First-principles data

According to r2SCAN+rVV10, RuO4 adsorbed on a full inhibitor layer of CF3COOH (bound by CF3COOH + OH* → C2O2F3* + H2O; 3.4 per nm²) on a-SiO2 slab with 4.1 surface OH per nm² (1.45 nm² cell) (remark: one patch of a glass that a learned potential made; the slab has a lower form) has a closest Ru···F contact, Ru of the molecule to F of an inhibitor of 3.24 Å, a vertical position of the precursor's Ru atom relative to the topmost non-hydrogen atom of the unperturbed layer, positive above of -0.6 Å and a net Bader charge on the adsorbed molecule of 0.00 e.